{"compound": "Ru", "space_group": "P6₃/mmc, #194", "system": "Al-P pair (Al on Ru's site and P on Ru's site), supercell, N_sites = 96", "method": "RPBE on rescaled r2SCAN geometries", "remark": "the same calculation in r2SCAN missed its lab check on indium's pairs in Cu and Ag; the interaction reaches far, so further shells and periodic images may matter", "binding energy (of the most stable configuration found, positive if they attract) [eV]": 0.134}